At the DFT (r2SCAN) level, B1-phase GaN with Be occupying 12.5% and Sn occupying 12.5% of cation sites (cell and ions relaxed to zero stress, single Ga₃₆Be₆Sn₆N₄₈ SQS cell) (remark: not checked against measurements) shows an a-axis lattice constant of 4.287 angstrom.
At the DFT (r2SCAN) level, Ru on Ga's site in GaAl3P4 (P-43m) (an ordered alloy) shows a shortest Ru–P separation, defect charge -2 of 2.35 angstrom and a Ru off-site displacement, q = -2 of 0.01 angstrom.